Simulation summary

At the r2SCAN meta-GGA level, CaPdAu5 [I-4m2] shows a colour parameter L* of 81, a CIELAB a* of 1, a CIE 1976 b* coordinate of 4 and a CIELAB chroma C* of 5.

According to r2SCAN meta-GGA, MgAu8Al2 [C2/m] has a colour parameter L* of 88, a CIELAB a* of -1, a CIE 1976 b* coordinate of 6 and a CIELAB chroma C* of 6.

According to r2SCAN meta-GGA, V2W3Mo [C2/m] has a colour parameter L* of 80, a CIELAB a* of 2, a CIE 1976 b* coordinate of 1 and a CIELAB chroma C* of 2.

According to r2SCAN meta-GGA, HfNb2Cr8Al [R3m] has a colour parameter L* of 84, a CIELAB a* of -2, a CIE 1976 b* coordinate of 3 and a CIELAB chroma C* of 3.

According to r2SCAN meta-GGA, DyRhIn5 [P4/mmm] has a colour parameter L* of 81, a CIELAB a* of 0.00, a CIE 1976 b* coordinate of -2 and a CIELAB chroma C* of 2.

According to r2SCAN meta-GGA, YPd9In2 [P4/mmm] has a colour parameter L* of 82, a CIELAB a* of -5, a CIE 1976 b* coordinate of 1 and a CIELAB chroma C* of 5.

At the r2SCAN meta-GGA level, Ti2FeNi [P4/mmm] shows a colour parameter L* of 75, a CIELAB a* of 2, a CIE 1976 b* coordinate of 0.00 and a CIELAB chroma C* of 2.

At the r2SCAN+U level, Ba2FeO4 [I4/mmm] shows a colour parameter L* of 52, a CIELAB a* of 1, a CIE 1976 b* coordinate of -1 and a CIELAB chroma C* of 2.

According to r2SCAN+rVV10, CaBi3 [P-1] has a colour parameter L* of 83, a CIELAB a* of -1, a CIE 1976 b* coordinate of 3 and a CIELAB chroma C* of 3.

According to r2SCAN meta-GGA, CaLa4Au5 [P4/mmm] has a colour parameter L* of 84, a CIELAB a* of -9, a CIE 1976 b* coordinate of 21 and a CIELAB chroma C* of 23.

At the r2SCAN meta-GGA level, LaY2Pt2AgIn3 [Amm2] shows a colour parameter L* of 77, a CIELAB a* of 4, a CIE 1976 b* coordinate of 0.00 and a CIELAB chroma C* of 4.

At the r2SCAN+rVV10 level, Sr2Eu2P2O [I4/mmm] shows a colour parameter L* of 57, a CIELAB a* of 1, a CIE 1976 b* coordinate of -7 and a CIELAB chroma C* of 7.

At the r2SCAN meta-GGA level, Ca2Os3B5 [C2] shows a colour parameter L* of 68, a CIELAB a* of -1, a CIE 1976 b* coordinate of -1 and a CIELAB chroma C* of 1.

According to r2SCAN meta-GGA, BaCuP [P6_3/mmc] has a colour parameter L* of 69, a CIELAB a* of 0.00, a CIE 1976 b* coordinate of 3 and a CIELAB chroma C* of 3.

At the r2SCAN meta-GGA level, SrAl2Ge2 [I4/mmm] shows a colour parameter L* of 75, a CIELAB a* of -1, a CIE 1976 b* coordinate of -5 and a CIELAB chroma C* of 5.

At the r2SCAN meta-GGA level, YNiZnGe2 [I-4m2] shows a colour parameter L* of 73, a CIELAB a* of 2, a CIE 1976 b* coordinate of 0.00 and a CIELAB chroma C* of 2.